Calculated properties

compound, system, functional, remark, result
amorphous SiO2 with 4.1 OH per nm², "C atom (in a molecule with no bond to the surface; bonded to 3 H and N; one of 8 alike) of intact adsorbed Sn(NMe2)4, coverage 0.69 per nm²", r2SCAN ΔSCF on r2SCAN+rVV10 geometries, "its lab check passed, but had no case like this; one small patch, and a learned potential made the glass; the surface is metastable, as it has a lower form; at best metastable, as a reacted form is lower", "C 1s core-level binding energy (CLBE, from the surface's pre-adsorption vacuum level, aligned to one measured peak) 291.55 eV"
amorphous In-Ga oxide (In:Ga = 1:5), "O atom (bonded to 3 Ga at 1.86 to 2.10 Å), defect-free, quenched sample 1", r2SCAN with semicore states, "such values missed their lab check; a learned potential made the glass; the sign means little, as η is near 1", NQCC C_Q for ¹⁷O 3.96 MHz